Simulation summary

crystal & symmetry & system & theory & remark & result \\
\hline
gas-phase electron-impact dissociative ionization RuHF2 + e⁻ → H⁺ + RuF2 + 2e⁻ & - & - & ωB97M-V//ωB97X-D3(BJ) & not checked against measurements & thermochemical threshold energy at 0 K 15.76 eV \\
gaseous SnClBr3 & - & name: tribromochlorotin & ωB97M-V//ωB97X-D3(BJ) & not checked against measurements & vertical ionization energy 11.08 eV; adiabatic ionization energy 10.39 eV; vertical electron affinity 1.50 eV; adiabatic electron affinity 2.56 eV; anion vertical detachment energy 3.56 eV \\
a free-standing (-111) film of 2 cation layers cut from monoclinic (P21/c) Hf0.5Zr0.5O2 & - & Hf and Zr in alternate planes, bare & r2SCAN+rVV10 & not checked against measurements & surface stress along the cell's 6.73 Å edge (positive if tensile) 3.70 N/m; surface stress perpendicular to the cell's 6.73 Å edge (positive if tensile) 2.45 N/m; magnitude of the shear surface stress along the cell's 6.73 Å edge 0.02 N/m \\
single ruthenium adatom on Cu(100) whose surface layer is a quarter Ni & - & - & transition-state theory on RPBE with r2SCAN+rVV10's prefactor & not checked against measurements; the added element's arrangement is assumed & rate per path of hopping in the easiest direction (25 °C) 1.1e-07 s⁻¹; rate per path of hopping in the easiest direction (100 °C) 0.00094 s⁻¹; rate per path of hopping in the easiest direction (250 °C) 29 s⁻¹; rate per path of hopping in the easiest direction (400 °C) 8900 s⁻¹ \\
W & Im-3m & Nb on W's site at the 1/2⟨111⟩ edge dislocation, Burgers vector 1/2⟨111⟩, line along ⟨112⟩, glide plane (110), one defect per 7.7 Å of line & DFT (PBEsol) & - & distance from Nb to its nearest atom (in the bulk) 2.74 Å; Löwdin charge of Nb (in the bulk) 0.08 e \\
bare ruthenium(0001) & - & reaction [C2H5O]* + HfI4 → I* + [C2H5O]HfI3 at a full inhibitor layer of ethanol (bound by EtOH → C2H5O* + ½ H2; 5.7 per nm²), less one molecule per cell,, simulation cell cross-section 1.57 nm² & r2SCAN+rVV10 & not checked against measurements; a lower path may exist; from a constrained structure, not a true saddle; the top may be a constrained point on the way into the layer & transition-state energy (relative to the separated reactants) -0.17 eV \\
gas-phase reaction TiCp(NMe2)3 + HF → TiF(NMe2)3 + CpH & - & - & transition-state theory on ωB97M-V//PBE0-D3(BJ) & not checked against measurements; the barrier from the reactants' complex may be much higher & log10 of the rate per molecule in s⁻¹ under 100 Pa of the co-reactant (200 °C) -2.8; log10 of the rate per molecule in s⁻¹ under 100 Pa of the co-reactant (300 °C) -1.9; log10 of the rate per molecule in s⁻¹ under 100 Pa of the co-reactant (400 °C) -1.2 \\
glassy ZrSiO4 & - & reaction Si-O + H2O → Si-OH + H-O of one molecule with one Si-O bond, single site chosen for a low-energy product: bond length 1.62 Å, Si under attack bound to 4 O, departing O bound to 1 Si and 2 Zr with angles of 90° and 171° to that bond & PBE0-D3(BJ) on r2SCAN+rVV10 geometries & a learned potential made the glass & computed gap of the cell at Γ (before the molecule comes) 6.26 eV; computed gap of the cell at Γ (with the molecule beside it, before it reacts) 6.28 eV \\
Mo(110) with Zr in a quarter of its top layer & - & - & DFT (PBEsol) & the added element's arrangement is assumed & work function 4.4 eV \\
gaseous IrH(CO)4 & - & 10 Pa in 100 Pa of N2 & unimolecular rate theory on ωB97M(2)//PBE0-D3(BJ) & the same calculation in ωB97M-V missed its lab check on main-group rates & log10 of an upper bound on the total one-step unimolecular decomposition rate in s⁻¹ (100 °C) 1.6; log10 of an upper bound on the total one-step unimolecular decomposition rate in s⁻¹ (200 °C) 3.8; log10 of an upper bound on the total one-step unimolecular decomposition rate in s⁻¹ (300 °C) 5.0; log10 of an upper bound on the total one-step unimolecular decomposition rate in s⁻¹ (400 °C) 5.8 \\
a free-standing (100) film of 6 cation layers cut from monoclinic (P21/c) HfO2 & - & bare & one-shot HSE06 on r2SCAN+rVV10 orbitals and geometries & not checked against measurements & surface energy (mean of both faces) 1.8 J/m2; energy relative to the bulk monoclinic (P21/c) phase 516.7 meV per cation \\
one F atom replacing one O atom in amorphous In-Ga-Zn oxide (In:Ga:Zn atomic ratio 4:2:3) & - & E_F at the conduction band edge, referenced to half the total energies of F2 and O2 & HISS & a learned potential made the glass; not checked against measurements & standard deviation over sites of the formation energy (charge +1) 0.34 eV \\
clean Si(111)-2×2 with adatoms & - & neutral Ga atom on Si's site, 1.54 nm² cell & RPBE//r2SCAN+rVV10 & r2SCAN+rVV10 missed its lab check; the reference has a trapped carrier, so it depends on that one's depth & segregation energy from the sixth atomic layer to an adatom's place (negative if favourable) -1.13 eV; segregation energy from the sixth atomic layer to the top atomic layer (a site that bears an adatom) (negative if favourable) -0.67 eV; segregation energy from the sixth atomic layer to the top atomic layer (a threefold site) (negative if favourable) -0.68 eV; segregation energy from the sixth atomic layer to the second atomic layer (negative if favourable) -0.38 eV; segregation energy from the sixth atomic layer to the third atomic layer (negative if favourable) -0.29 eV \\
atomic H adsorbed on Si-terminated tetragonal MoSi2(112) precovered with 9.7 F per nm² & - & 1.24 nm² cell & rev-vdW-DF2 & the surface itself rearranges; may include a further rebuilding of the surface & shortest bond from adsorbate H to surface Si 1.57 Å \\
substitutional Al on the Hf site with a paired O vacancy at the 180° domain boundary on the (010) plane in polar Pca2₁ Hf0.5Zr0.5O2 & - & tetragonal pattern: kept, polar layers: in register, cation order: alternating planes along c, defect charge: +1, positions in nonpolar parent cell: (0, 0, 0) and (0.25, -0.25, -0.25), O site coordination: 3, wall area per defect: 53 Å² & LDA on r2SCAN+rVV10 geometries & not checked against measurements; uncorrected for its images' field, which can attract the wall & size of its energy difference between the two domains 0.075 eV \\
potassium interstitial in amorphous In2O3 & - & defect charge +1, ensemble average over cells & PBEsol on r2SCAN geometries & not checked against measurements; a learned potential made the glass & barrier to migrate 10 Å from its lowest site 2.87 eV \\
hydroxylated β-Ga2O3(010) with 5.8 terminal and 5.8 bridging OH/nm² & - & reaction O-H* + SnMe4 → O-SnMe3* + CH4 (first ligand exchange), periodic surface cell, 1.37 nm² & rev-vdW-DF2//r2SCAN+rVV10 & not checked against measurements & adsorption energy before reaction (negative if bound) -0.49 eV; reaction energy (from the separated reactants to the separated products) -0.97 eV; reaction energy (from the separated reactants to the separated products, at the best site found) -1.09 eV; reaction energy (from the separated reactants to the adsorbed products, before desorption) -1.13 eV; desorption energy of the gaseous product 0.17 eV \\
Ir(111), with a quarter layer of O in fcc hollows (2×2) & - & surface O atom (bonded to 3 Ir, and to Si of the adsorbate; 0.1 Å above the adsorbate-free surface's top heavy atom) beside intact adsorbed SiHCl3, coverage 0.98 per nm² & r2SCAN on r2SCAN+rVV10 geometries & partly dissociated, with a bond stretched by over 18%; at best metastable, as a reacted form is lower & Bader charge of O (ground state) -1.11 e; Bader charge of O (with the core hole, counting its charge) -0.80 e \\
the aqueous oxidation of the Ge-H bond of Ge(GeH3)F2-H (a cluster model of germanium) by HO2⁻ & - & 3 further explicit waters, etchant at 1 mol/L, multistep oxidation & ωB97M-V/C-PCM//B3LYP-D4 & this method missed its lab check; no saddle was found, so a constrained structure stands in for it & Gibbs energy of the first transition state relative to the separated reactants (Ge-O forms, 25 °C) 22.3 kJ/mol \\
gaseous ReOCl3 & - & name: trichlorooxorhenium & binary-encounter-Bethe (BEB) theory on Hartree-Fock orbitals with an ωB97M-V threshold & not checked against measurements; Hartree-Fock's electronic state may differ from DFT's & peak total electron-impact ionization cross section 13.9 Å²; electron energy at the peak of the ionization cross section 78 eV \\
low quartz (SiO2) & - & Si self-interstitial, charge +1, spin 1/2, about C1 symmetry, nucleus: O with 2 Si at 1.61 to 1.63 Å, part of the defect, 5.36 Å from the atom with the most spin & HSE06 hybrid DFT & the state is in doubt & isotropic ¹⁷O hyperfine coupling a -0.15 MHz; axial ¹⁷O hyperfine coupling b (A∥ = a + 2b) -0.11 MHz; quadrupole coupling eQVzz/h of ¹⁷O -4.75 MHz; field-gradient asymmetry η 0.48; net spin on the atom (in its Voronoi cell) 0.000 electrons \\
the aqueous equilibrium [Cu(C5H7O2)(H2O)4]⁺ ⇌ [Cu(C5H7O2)(OH)(H2O)2] + H2O + H⁺ & - & ligand, in any protonation state: acetylacetonate & r2SCAN-D4/SMD//B3LYP-D4 with no outer waters and a literature proton hydration energy & the same calculation in ωB97M-V/SMD missed its lab check; the method's mean absolute error on like measurements is 4.0 log units & pKa at 25 °C 8.4 \\
the aqueous oxidation of the Si-H bond of Si(SiH3)2(OH)-H (a cluster model of silicon) by peracetic acid & - & 3 further explicit waters, etchant at 1 mol/L, multistep oxidation & LC-ωPBE-D3(BJ)/SMD//B3LYP-D4 & this method missed its lab check; the change with temperature is unreliable & log10 of the Eyring rate per bond in s⁻¹ (80 °C, 1 mol/L of etchant) -5.4 \\
the aqueous cleavage of the Ge-Si bond of Ge(OH)3-SiH3 (a cluster model of SiGe) by HF & - & 3 further explicit waters, etchant at 1 mol/L, associative path & ωB97M-V/SMD//B3LYP-D4 & this method missed its lab check & Gibbs energy of the reactant complex relative to the separated reactants (25 °C) 25.5 kJ/mol; Gibbs energy of the first intermediate relative to the separated reactants (adduct, 25 °C) 43.8 kJ/mol; Gibbs energy of the second intermediate relative to the separated reactants (with the bond broken and a new group on the center, 25 °C) 170.5 kJ/mol; Gibbs energy of the product complex relative to the separated reactants (25 °C) -10.1 kJ/mol \\
gaseous RuCpH(CO)2 & - & name: dicarbonyl(cyclopentadienyl)hydridoruthenium & ωB97X-D3(BJ) & - & shortest Ru-C distance (center to ligand) 1.868 Å; longest Ru-C distance (center to ligand) 2.261 Å; Ru-H distance (center to ligand) 1.587 Å; C-Ru-C angle 92 degrees; C-Ru-Cp angle 130 degrees; C-Ru-H angle 84 degrees \\
Sn-alloyed polar Pca2₁ ZrO2 with Sn on 18.8% of cation sites & - & cell relaxed to zero stress, single Zr26Sn6O64 SQS, all units switched together through Pbcm, oxygen penetrating the cation planes & r2SCAN+rVV10 & - & mean travel of the anions relative to the cations 0.778 Å; effective charge of an anion over its travel -2.05 e \\
yttrium palladium germanide YPdGe & Imm2, No. 44 & r2SCAN-optimized geometry with lattice parameters a < c < b & HSE06 hybrid DFT & - & ballistic conductance per area (across the (111) plane) 0.368 ×10¹⁵ S/m² \\
β-Si3N4(0001) with 6.0 NH2 and 6.0 NH per nm² & - & reaction N-Ta(NMe2)4* + NH3 → N-Ta(NH2)(NMe2)3* + HNMe2 (co-reactant's ligand exchange; following N-H* + Ta(NMe2)5 → N-Ta(NMe2)4* + HNMe2; the grafted Ta is bonded to one NH of the surface), 1.50 nm² cell & HSE06-D3(BJ)//r2SCAN+rVV10 & not checked against measurements & adsorption energy before reaction (negative if bound) -0.33 eV; reaction energy (from the separated reactants to the separated products) -0.17 eV; reaction energy (from the separated reactants to the separated products, at the best site found) -0.23 eV; reaction energy (from the separated reactants to the adsorbed products, before desorption) -0.20 eV; desorption energy of the gaseous product 0.03 eV \\
SrHg3 & P63/mmc & r2SCAN structure & LAK + Boltzmann transport with a constant mean free path & not checked against measurements & transverse orbital magnetoresistance Δρ/ρ (averaged over three axes, with field times mean free path at 100 T nm) 5.3 %; transverse orbital magnetoresistance Δρ/ρ (averaged over three axes, with field times mean free path at 1000 T nm) 87 %; longitudinal orbital magnetoresistance Δρ/ρ (averaged over three axes, with field times mean free path at 100 T nm) 3.1 %; longitudinal orbital magnetoresistance Δρ/ρ (averaged over three axes, with field times mean free path at 1000 T nm) 40 % \\
the reaction AlI3* → AlI2* + I* on Al-terminated θ-CuAl2(001) & - & - & rev-vdW-DF2 & this method missed its lab check; an earlier saddle may be higher; no saddle was found on the path & energy of the proposed path's top above the adsorbed reactant 0.10 eV; energy of the proposed path's top relative to the gas-phase reactant -2.08 eV \\
amorphous MoO3 with 4.1 OH per nm² (a model of molybdenum's native oxide) & - & reaction SiMe2(NMe2)2 → SiMe2(NMe2)* + NMe2* (SiMe2(NMe2)2 = bis(dimethylamino)dimethylsilane), 1.46 nm² cell & HSE06-D3(BJ)//r2SCAN+rVV10 & not checked against measurements; one patch of a glass that a learned potential made & reaction energy (from the separated reactants to the adsorbed products) -1.56 eV \\
Li–Bi pair (neutral atoms, isolated) & - & most stable electronic state found, E = 0 for the dissociated atoms & scalar-relativistic ωB97M-V & not checked against measurements; lacks spin-orbit coupling, which matters here & interaction energy (1.3 Å apart) 13.26 eV; interaction energy (1.4 Å apart) 9.208 eV; interaction energy (1.5 Å apart) 6.453 eV; interaction energy (1.6 Å apart) 4.560 eV; interaction energy (1.8 Å apart) 1.717 eV; interaction energy (2 Å apart) 0.060 eV \\